Cu3Tl2Ga10 (I4/mmm); PBEsol; average volume per atom 18.2 A^3/atom
Nb₂CN (Pmmn); r2SCAN; average volume per atom 11.0 A^3/atom
niobium phosphide (NbP₃) (Pnma); PBEsol; average volume per atom 17.1 A^3/atom
Rb₃GeS₃ (C2/m); r2SCAN+rVV10; average volume per atom 34.3 A^3/atom